DFT (PBEsol) predicts that KMgNiO₆I (P312) (+3.6% biaxial strain in (0001), no Poisson relaxation) has a net magnetic moment μ of 0.2 μB/atom.
DFT (PBEsol) predicts that Co₅Ni (P2/m) ((001) biaxial strain, ε = -0.75%) has a net magnetic moment μ of 1.4 μB/atom.